Formula  System  Theory  Remark  log10 of the uptake selectivity for W(110) over ZrO₂ (ratio of rates) at 150 °C
pristine W(110) against hydroxylated m-ZrO₂(1̄11) carrying 4.5 μ-OH per nm²  initial uptake of tetrakis(dimethylamido)hafnium after the inhibitor trimethoxy(propyl)silane (100 Pa; a full layer wherever it stays), P_prec = 10 Pa  transition-state theory on rev-vdW-DF2//r2SCAN+rVV10 (no better than guessing on published processes)  this method missed its lab check on sticking probabilities; first steps on ideal surfaces, not a film's selectivity; this approach missed its lab check on selectivity; uptake on ZrO2 may be too low  35.3